the reaction TaCp2N* → TaCp2* + N* on N-terminated ε-TaN(10-11) was studied in harmonic transition-state theory on optB88-vdW//rev-vdW-DF2 (remark: the same calculation in rev-vdW-DF2 missed its lab check on barriers; an adsorbate's ring lies on the surface, and has nearly left its metal; the saddle has no imaginary mode on a rigid slab; the barrier may be far too high, as the path may not begin at the reactant's lowest pose), where its decadic logarithm of the forward rate coefficient in s⁻¹ at 200 °C equals -5.0, its decadic logarithm of the forward rate coefficient in s⁻¹ at 300 °C equals -2.0 and its decadic logarithm of the forward rate coefficient in s⁻¹ at 400 °C equals 0.1.

O on Se's site next to P on Se's site in 2H-WSe2 in P63/mmc (2H polytype, at the measured lattice, charge 0, C1 symmetry, local vibrational mode: the 2nd highest of 7) was studied in DFT-HSE06, where its harmonic vibrational wavenumber equals 501 cm-1.

an O vacancy near the interface of amorphous SiO2 on monolayer MoS2 (6.5 Å into the amorphous SiO2 from interface 2, at a site bonded to 2 Si) was studied in HISS (remark: one site in one model; a metastable level in HSE06; a nearby site is lower; a lower state of another sort isn't counted; includes a wider rearrangement of the stack; not converged with the cell's size; the same calculation in HSE06 missed its lab check), where its ε(+2/+1) − E_VBM (monolayer MoS2) equals 0.95 eV.

Within ωB97M-V/SMD//B3LYP-D4 with no outer waters, the aqueous conversion of [Ge(C6H4O2)2(OH)(H2O)]⁻ (octahedral, singlet, ligand bound by 4 phenolic O) to [Ge(C6H4O2)(C6H5O2)(OH)2]⁻ (trigonal bipyramidal, singlet, ligand bound by 3 phenolic O, protonated at phenolic O) (balanced by liquid water; ligand, in any protonation state: catecholate) (remark: not checked against measurements) is found to have a standard Gibbs free energy change at 25 °C of 10.5 kJ mol⁻¹.

Within r2SCAN + harmonic transition-state theory, a Si dangling bond (backed by three Si) near the interface of SiO2 on Si(001) (model 3) (0.8 Å into the Si from interface 2, total charge 0, reaction: Si• + HF → Si-F + H) (remark: one path at one site in one model; the released atom ends up bonded, not free; only H's modes are counted; no tunnelling; not checked against measurements) is found to have a forward H/D kinetic isotope effect at 125 °C of 4.9 and a forward H/D kinetic isotope effect at 400 °C of 2.7.

Within DFT-HSE06, a complex of Ge substituting for Ga and a Ga-site vacancy in wurtzite GaN in P63mc, hexagonal (net spin 2 μB at charge 0 and 1 μB at charge -1) (remark: from an extrapolated curve; such barriers missed their lab check, and real ones can be far lower) is found to have a classical barrier for electron capture at charge state 0 (configuration-coordinate diagram) of 0.72 eV.

Within DFT-r2SCAN, an O atom (bonded to 1 Ga and 2 Zn; 3.39 Å from the defect) at interstitial H (charge -1; as a hydroxyl; nearest metals Zn at 2.4 Å, Ga at 2.4 Å, Ga at 2.6 Å, Ga at 2.8 Å and Zn at 3.1 Å) in amorphous InGaZnO_x (In/Ga/Zn molar ratio 1/3/6) (remark: such values missed their lab check; a learned potential made the glass; metals trap two of the electrons, and in HSE06 such forms are almost never as stable as charge +1) is found to have a ¹⁷O quadrupole coupling constant (C_Q) of 3.86 MHz and a ηQ of 0.55.

Within r2SCAN molecular dynamics, one impact of a neutral 50 eV Ar atom on reconstructed adsorbate-free β-Si3N4(0001) (incident along the normal, on a line that passes 0.67 Å from N 0.5 Å below the top and 1.64 Å from Si 0.9 Å below the top, slab at 0 K, depths below the host's highest atom, negative above it) (remark: one trajectory, not a mean) is found to have a projectile depth at 0.8 fs of -2.82 angstrom, a projectile depth at 5 fs of -2.17 angstrom, a projectile depth at 9.2 fs of -1.52 angstrom, a projectile depth at 13.6 fs of -0.88 angstrom, a projectile depth at 18.7 fs of -0.24 angstrom and a projectile depth at 24.7 fs of 0.37 angstrom.